Calculated properties

[HSE06 on r²SCAN geometries] V-doped 4H-SiC (P6₃mc, 3.0×10²¹ cm⁻³, 6.25% of Si sites substituted), periodic array of neutral dopants, site beside 4 C (quasi-cubic), at the undoped r2SCAN lattice, no spin-orbit coupling (remark: not checked against measurements): mean energy of the lowest majority-spin V d level in the conduction band (above the valence band edge) = 3.29 eV, bottom of the lowest majority-spin V d level in the conduction band (above the valence band edge) = 3.03 eV, top of the lowest majority-spin V d level in the conduction band (above the valence band edge) = 3.35 eV, filling of the lowest majority-spin V d level in the conduction band = 0.0 %, share on V of the lowest majority-spin V d level in the conduction band = 61 %